Simulation summary

Pca2₁ ZrO<sub>2</sub> with 6.25% Ca on cation sites, compensated by vacancies on 3.12% of O sites, (001) growth plane, +2% biaxial strain, disorder represented by a single quasi-random Zr<sub>30</sub>Ca<sub>2</sub>O<sub>62</sub> supercell by r²SCAN+rVV10 (remark: the polar phase is strongly distorted) → mean Born effective charge of Ca 2.51 e, mean Born effective charge of Zr 5.34 e, mean Born effective charge of O -2.67 e